Q: What does GLLB-SC give for a sheet of MoO3 (+1.5% biaxial strain in its plane)?
A: The electron effective mass is 0.81 m_e.

Q: What does mBJ give for PbTi2SnO6 (space group P4/mmm) (remark: doubtful)?
A: The electron effective mass is 0.85 m_e.

Q: What does DFT-PBE give for defect antifluorite Li6CoO4 (remark: doubtful)?
A: The electron effective mass is 2.74 m_e.

Task: estimate the DFT-PBE result for Ca2SnTeO6 (space group C2/m) (under biaxial strain of +1.5% in the (001) plane, other dimensions fixed).
Answer: electron effective mass 0.45 m_e